Calculated properties

Formula, Space group, System, Functional, Remark, Result
3C-SiC, -, "Cr_{Si}, +2 charge state, 1 × 10²⁰ defects per cm³, excluding phonon scattering by free carriers", PBEsol (partly with r2SCAN force constants) + T-matrix and Boltzmann transport, "the same calculation in r2SCAN missed its lab check on dopants that give free carriers; from a small supercell, whose images affect the defect strongly", mean phonon-defect scattering rate from the mass change alone (2 THz) 0.059 ns⁻¹; mean phonon-defect scattering rate from the mass change alone (3 THz) 0.36 ns⁻¹; mean phonon-defect scattering rate from the mass change alone (4 THz) 1.5 ns⁻¹; mean phonon-defect scattering rate from the mass change alone (6 THz) 19 ns⁻¹; mean phonon-defect scattering rate from the mass change alone (8 THz) 71 ns⁻¹; mean phonon-defect scattering rate from the mass change alone (12 THz) 33 ns⁻¹
β-Ga2O3, C2/m, "Li on Ga's site, tetrahedral Ga site, charge -2, no free-carrier scattering, 1e20 defects/cm³", PBEsol (partly with r2SCAN force constants) + T-matrix and Boltzmann transport, the same calculation in r2SCAN missed its lab check on dopants that give free carriers; the change in the bonds probably reaches beyond the atoms calculated; the longest shear waves are probably too slow, mean phonon-defect scattering rate from the mass change alone (1 THz) 0.069 ns⁻¹